Calculated properties

## clean Mo(110), ordered monolayer of the thiol C6H6S (R-SH → RS* + ½ H2, R = phenyl), packing density 4.09 molecules/nm², 2 per supercell
r²SCAN+rVV10 on rev-vdW-DF2 geometries results
remark: this kind of calculation missed its lab check; such changes were mostly too negative
Φ_coated − Φ_uncoated: -1.80 eV

## clean alpha-Al2O3 (0001), ordered monolayer of the phosphonic acid C2H7O3P (R-PO(OH)2 → RPO3H* + H*, R = ethyl, H* on a surface anion), packing density 3.41 molecules/nm², 2 per supercell
BEEF-vdW on rev-vdW-DF2 geometries results
remark: this kind of calculation missed its lab check; such changes were mostly too negative; protons moved, so the layer isn't quite the equation's product; includes a rearrangement of the surface
work function shift ΔΦ on coating (vacuum-level step, excluding band bending): -0.73 eV

## ZrO2(-111) (monoclinic, clean surface), ordered monolayer of the alcohol C12H26O (R-OH → RO* + H*, R = dodecyl, H* on a surface anion), packing density 4.51 molecules/nm², 2 per supercell
BEEF-vdW on rev-vdW-DF2 geometries results
remark: this kind of calculation missed its lab check; such changes were mostly too negative; protons moved, so the layer isn't quite the equation's product
work function shift ΔΦ on coating (vacuum-level step, excluding band bending): -1.40 eV

## uncoated Cu2O(111) substrate, ordered monolayer of the thiol C11H24S (R-SH → RS* + H*, R = undecyl, H* on a surface anion), packing density 3.23 molecules/nm², 1 per supercell
optB88-vdW on rev-vdW-DF2 geometries results
remark: this kind of calculation missed its lab check; such changes were mostly too negative; a non-stoichiometric surface may be more stable; includes a rearrangement of the surface
work function shift ΔΦ on coating (vacuum-level step, excluding band bending): -1.40 eV

## HfO2(-111) (monoclinic, clean surface), ordered monolayer of the thiol C11H25NS (R-SH → RS* + H*, R = 11-aminoundecyl, H* on a surface anion), packing density 2.29 molecules/nm², 1 per supercell
optB88-vdW on rev-vdW-DF2 geometries results
remark: this kind of calculation missed its lab check; such changes were mostly too negative
work function shift ΔΦ on coating (vacuum-level step, excluding band bending): -1.51 eV

## uncoated TiN(100) substrate, ordered monolayer of the phosphonic acid C6H7O3P (R-PO(OH)2 → RPO3* + H2, R = phenyl), packing density 3.74 molecules/nm², 1 per supercell
r²SCAN+rVV10 on rev-vdW-DF2 geometries results
remark: this kind of calculation missed its lab check; such changes were mostly too negative
Φ_coated − Φ_uncoated: 0.57 eV

## clean Au(111), ordered monolayer of the thiol C8H18S (R-SH → RS* + ½ H2, R = octyl), packing density 4.58 molecules/nm², 1 per supercell
rev-vdW-DF2 results
remark: this kind of calculation missed its lab check; without the metal adatoms that real thiolates bind; such changes were mostly too negative; without the herringbone reconstruction
Φ_coated − Φ_uncoated: -1.44 eV

## β-Si3N4(0001) with 6.0 OH and 6.0 NH per nm², ordered monolayer of the silanetriol C18H40O3Si (O-H* + R-Si(OH)3 → O-Si(OH)2R* + H2O, R = octadecyl), 4 molecules per nm², 2 per cell
r²SCAN+rVV10 on rev-vdW-DF2 geometries results
remark: this kind of calculation missed its lab check; such changes were mostly too negative; the silanes aren't cross-linked
work function shift ΔΦ on coating (vacuum-level step, excluding band bending): -1.41 eV

## clean Cu(111), ordered monolayer of the thiol C10H5F17S (R-SH → RS* + ½ H2, R = 1H,1H,2H,2H-perfluorodecyl), packing density 2.6 molecules/nm², 1 per supercell
optB88-vdW on rev-vdW-DF2 geometries results
remark: this kind of calculation missed its lab check; without the metal adatoms that real thiolates bind; such changes were mostly too negative; noisy by about 0.05 eV
Φ_coated − Φ_uncoated: -0.15 eV

## TiO2 (anatase, (101) surface, no adsorbates), ordered monolayer of the carboxylic acid C19H38O2 (R-COOH → RCOO* + H*, R = octadecyl, H* on a surface anion), packing density 3.45 molecules/nm², 2 per supercell
BEEF-vdW on rev-vdW-DF2 geometries results
remark: this kind of calculation missed its lab check; such changes were mostly too negative
work function shift ΔΦ on coating (vacuum-level step, excluding band bending): -1.05 eV

## bare W(110), ordered monolayer of the phosphonic acid C2H7O3P (R-PO(OH)2 → RPO3H* + ½ H2, R = ethyl), 3.54 molecules per nm², 1 per cell
optB88-vdW on rev-vdW-DF2 geometries results
remark: this kind of calculation missed its lab check; such changes were mostly too negative; noisy by about 0.05 eV
Φ_coated − Φ_uncoated: -2.05 eV

## clean Ru(0001), ordered monolayer of the thiol C11H24S (R-SH → RS* + ½ H2, R = undecyl), packing density 4.54 molecules/nm², 2 per supercell
optB88-vdW on rev-vdW-DF2 geometries results
remark: this kind of calculation missed its lab check; such changes were mostly too negative; noisy by about 0.05 eV
Φ_coated − Φ_uncoated: -2.27 eV

## WO3(001) (monoclinic, clean surface), ordered monolayer of the alcohol C18H38O (R-OH → RO* + H*, R = octadecyl, H* on a surface anion), packing density 1.84 molecules/nm², 1 per supercell
BEEF-vdW on rev-vdW-DF2 geometries results
remark: this kind of calculation missed its lab check; such changes were mostly too negative; protons moved, so the layer isn't quite the equation's product
work function shift ΔΦ on coating (vacuum-level step, excluding band bending): -1.17 eV

## hydroxylated α-quartz SiO2(0001) (9.7 geminal silanols/nm²), ordered monolayer of the silanetriol C11H26O3Si (O-H* + R-Si(OH)3 → O-Si(OH)2R* + H2O, R = undecyl), packing density 3.25 molecules/nm², 2 per supercell
r²SCAN+rVV10 on rev-vdW-DF2 geometries results
remark: this kind of calculation missed its lab check; such changes were mostly too negative; the silanes aren't cross-linked; includes a rearrangement of the surface
work function shift ΔΦ on coating (vacuum-level step, excluding band bending): -0.30 eV

## bare Co(0001), ordered monolayer of the amine C6H7N (R-NH2 → RNH2*, R = phenyl), 3.81 molecules per nm², 2 per cell
r²SCAN+rVV10 on rev-vdW-DF2 geometries results
remark: this kind of calculation missed its lab check; such changes were mostly too negative
Φ_coated − Φ_uncoated: -2.18 eV

## clean Ag(111), ordered monolayer of the thiol C6H5F9S (R-SH → RS* + ½ H2, R = 1H,1H,2H,2H-perfluorohexyl), packing density 2.78 molecules/nm², 1 per supercell
rev-vdW-DF2 results
remark: this kind of calculation missed its lab check; without the metal adatoms that real thiolates bind; such changes were mostly too negative
Φ_coated − Φ_uncoated: 0.34 eV

## bare Ir(111), ordered monolayer of the carboxylic acid C19H38O2 (R-COOH → RCOO* + ½ H2, R = octadecyl), 4.49 molecules per nm², 2 per cell
r²SCAN+rVV10 on rev-vdW-DF2 geometries results
remark: this kind of calculation missed its lab check; such changes were mostly too negative
Φ_coated − Φ_uncoated: -2.01 eV